Task: estimate the r²SCAN+rVV10 result for Cu1 In2 Mn1 Te4 (space group #121).
Answer: magnetic moment at the Mn site 4.19 μ_B and magnetic moment at the In site -0.04 μ_B

Task: estimate the r²SCAN+U result for RbCeMgBr6 (space group P-31c).
Answer: magnetic moment at the Ce site 1.01 μ_B

Task: estimate the r2SCAN result for Ni2 Pt3 Rh1 (space group #65).
Answer: magnetic moment at the Rh site 0.98 μ_B

Q: What does r2SCAN give for Cu2 Hf4 In5 (space group #10)?
A: The magnetic moment at the Cu site is 0.05 μ_B.

Task: estimate the r²SCAN+U+rVV10 result for Br6 Cs2 K1 Ni1 (space group #164).
Answer: magnetic moment at the Ni site 1.45 μ_B and magnetic moment at the Br site -0.06 μ_B

Task: estimate the r2SCAN result for HfCoZn11 (space group C2/m).
Answer: magnetic moment at the Hf site 0.04 μ_B and magnetic moment at the Co site 1.20 μ_B

Q: What does r2SCAN give for Ce2 Co1 Ge1 (space group #11)?
A: The magnetic moment at the Co site is -0.04 μ_B.

Task: estimate the r²SCAN+U result for Mn2 O8 Pa1 Ta1 (space group #44).
Answer: magnetic moment at the Pa site 0.05 μ_B and magnetic moment at the Ta site 0.04 μ_B